formula	symmetry	functional	bulk modulus [GPa]
Al₂SeSTe	Cc, monoclinic	WC	26
Ga₃WHf₂	R3̄m, rhombohedral	HISS	167
Sr3NBi	Pm-3m	r²SCAN	48
Zn₇Ti₅Sc	R3m, rhombohedral	MACE-MPA-0 (machine-learned potential)	91